Computed values

With DFT-r2SCAN, we obtain for orthorhombic AlBCaO4 (#37) (at a temperature of 600 K) a lattice thermal conductivity of 2.2 W/(m K), an isotopically pure lattice thermal conductivity of 2.2 W/(m K), a lattice thermal conductivity in 100 nm grains of 1.9 W/(m K), a lattice thermal diffusivity of 0.79 mm²/s, an isochoric heat capacity of 2.73 MJ/(m³ K) and a heat capacity weighted anharmonic linewidth percent of frequency of 4.6.
Calculations on BaPtSn3 (I4mm) with DFT-r2SCAN yield a superconducting temperature at other mu star (0.10) of 0.14 K and a superconducting temperature at other mu star (0.16) of 0.00 K.
With r²SCAN and r²SCAN+rVV10, we obtain for orthorhombic MgHgSe2 (magnesium mercury selenide) (#31) a largest Pockels coefficient of 11.9 pm/V, a largest n3r of 219 pm/V and a largest n3r over the permittivity along the field of 16.6 pm/V.
Calculations on holes in MgZn4O5 (P3m1) with r²SCAN + spin-orbit coupling yield a Seebeck coefficient at 300 K (doping 1e+18 per cm³) of 578 μV/K, a Seebeck coefficient at 300 K (doping 1e+19 per cm³) of 381 μV/K, a Seebeck coefficient at 300 K (doping 1e+20 per cm³) of 196 μV/K and a Seebeck coefficient at 300 K (doping 1e+21 per cm³) of 70 μV/K.